At the HISS + transition-state theory with r2SCAN prefactors level, interstitial H in a-InGaZnO4 cooled at a rate of 3 K ps⁻¹ (mean over samples) (remark: a learned potential made the glass; the activation energy is too high, to judge by measurements) shows an effective activation energy of defect diffusion, charge state +1, 100 to 400 °C of 1.30 eV.